formula	case	theory	remark	energy of the final state relative to the neutral dangling bond alone, H2 in the gas and a hole at the valence edge of 4H-SiC [eV]
C dangling bond back-bonded to three Si atoms near the interface of SiO2 on the polar (0001) and (000-1) faces of 4H-SiC	0.8 Å into the 4H-SiC from interface 2, the C face, (000-1), of 4H-SiC against SiO2, total charge +1, reaction: among the atoms of C-H + H in a bond of the channel, a step that breaks C-H and Si-H and forms C-H and C-Si	HISS	one path at one site in one model; the products have a lower arrangement; the same calculation in HSE06 missed its lab check	-2.08